ordered Ba₀.₇₅Ca₀.₂₅S (Cmmm); PBEsol; formation energy: -2.11 eV/atom